Simulation summary

compound; case; method; remark; result
clean Si(111)-2×2 adatom surface; neutral Ga atom on Si's site, 1.54 nm² cell; HSE06-D3(BJ)//r²SCAN+rVV10; "r2SCAN+rVV10 missed its lab check; the reference has a trapped carrier, so it depends on that one's depth"; "segregation energy from the sixth atomic layer to an adatom's place (negative if favourable) -1.19 eV; segregation energy from the sixth atomic layer to the top atomic layer (a site that bears an adatom) (negative if favourable) -0.83 eV; segregation energy from the sixth atomic layer to the top atomic layer (a threefold site) (negative if favourable) -0.75 eV; segregation energy, 6th atomic layer → 2nd atomic layer (negative = favourable) -0.46 eV; segregation energy from the 6th to the 3rd atomic layer, negative if favorable -0.39 eV"
Al-adatom-stabilized clean AlN(000-1)-(2×2) surface; neutral Ga atom on Al's site, 1.00 nm² cell; rev-vdW-DF2//r²SCAN+rVV10; r2SCAN+rVV10 missed its lab check; "segregation energy from the sixth atomic layer to an adatom's place (negative if favourable) -0.50 eV; segregation energy, 6th atomic layer → 2nd atomic layer (negative = favourable) -0.12 eV; segregation energy from layer 6 to layer 4, negative if favorable 0.00 eV"